Simulation summary

Calculations on TiNbAu intermetallic (space group No. 129) (uniaxial [100] strain of +2.4%) with HSE06 yield a lowest optical phonon frequency at Γ (imaginary shown as negative) of 84.86 cm⁻¹.